[rev-vdW-DF2] adsorbed SiI3CH2CHCH2 on Ni–Si-terminated NiSi(010) (lattice constants ordered b < a < c): shortest bond from adsorbate C to surface Si = 1.93 Å, shortest bond from adsorbate I to surface Ni = 2.67 Å, longest C-C bond length within the adsorbate = 1.55 Å, C-Si bond length within the adsorbate = 1.87 Å, longest Si-I bond length within the adsorbate = 2.53 Å